Q: What does HSE06 + Boltzmann transport with a constant relaxation time give for hexagonal niobium selenide Nb3Se4 (space group P6_3/m, #176) (r²SCAN geometry) (remark: the same calculation in r2SCAN missed its lab check on Hall coefficients for a constant mean free path; the mean Hall coefficient's sign depends on the scattering that is assumed; so anisotropic that a polycrystal's value can lie far from the mean; numerically unsure, as it hardly conducts in one direction)?
A: The 295 K ordinary Hall coeff. (low field, B along a, − for electrons, + for holes) is -15.6 ×10⁻¹⁰ m³/C, the ordinary part of the weak-field Hall coefficient at 295 K for H//c (RH < 0 if electron-like) is 66.0 ×10⁻¹⁰ m³/C and the directional mean of the ordinary Hall coefficient for ωcτ ≪ 1 at 295 K (RH < 0 for electrons) is 11.6 ×10⁻¹⁰ m³/C.

Q: What does harmonic transition-state theory on RPBE//rev-vdW-DF2 give for the reaction cyclo[C(CH2CH3)CH2CH2CH2CH]* → cyclo[C(CH2CH3)CH2CH2CHCH]* + H* on Al-terminated RuAl(100)?
A: The log10(k_rev/s⁻¹) at 300 °C, per site at unit coverages is 4.9 and the log10 of the reactive sticking coefficient at 300 °C is -13.9.